Compound; Symmetry; Case; Theory; Result
KLaTi₂O₆; Imm2; -; r2SCAN; "lattice constant a 5.522 Å; lattice parameter b 7.785 Å; unit-cell parameter c 5.534 Å"
Ra₂LuSbO₆; Fm3̄m; substitutional Ba on the Ra site (Ba_Ra), 25% Ba doping; HSE06; "lattice constant a 8.422 Å; average distance from the impurity site to the 12 nearest atoms 2.968 Å; change in cell volume per atom -0.760 %"
LaN₂; C2/c; -; r2SCAN; "lattice constant a 6.741 Å; lattice parameter b 4.124 Å; unit-cell parameter c 6.505 Å; crystallographic density D_x 6.299 g/cm^3; ⟨d_NN⟩ 1.656 Å; angle between the a and c axes of the conventional cell 103.3 deg"
zinc(II) oxide; -; substitutional Pd on the Zn site (Pd_Zn), 1 of 18 replaced; r2SCAN; "lattice constant a 3.256 Å; unit-cell parameter c 5.215 Å; average distance from the impurity site to the 4 nearest atoms 2.155 Å; change in cell volume per atom 1.374 %"